compound  space group  case  theory  result
monoclinic ZrSSe  P2/m  -  rVV10  volume 24.6 Å³/atom
tetragonal Np2Pt2In  P4/mbm  (1 0 0) surface plane, 11.4 Å thick layer  DFT (LDA)  density of states within about 0.2 eV of the Fermi level 3.462 states/eV per atom; spin polarisation near the Fermi level 83.74 %; largest spin moment on one atom 3.891 μB
hexagonal AuIn  P6_3/mmc  -  vdW-DF-cx  density of states within about 0.4 eV of the Fermi level 0.407 states/eV per atom
hexagonal CaScB4  P6/mmm  (11-20) surface plane, 6.3 Å thick layer  PET-OMAD-S (machine-learned potential)  surface energy 2.12 J/m2
tetragonal Ta3Mo2  P4/mmm  neutral oxygen at an interstitial site, 40-atom supercell  DFT (r2SCAN)  largest shift of a host atom 0.322 Å
trigonal Y2CI2  P-3m1  two-dimensional structure, 1 monolayer  MS1  computed smallest direct gap 1.177 eV
monoclinic Cs2CaCd2S4  C2/m  -  DFT (PBEsol)  bulk modulus 29 GPa
cubic ZrBi  P2_13  (0 0 1) surface plane, 5.8 Å thick layer  DFT (PBEsol)  surface energy 0.58 J/m2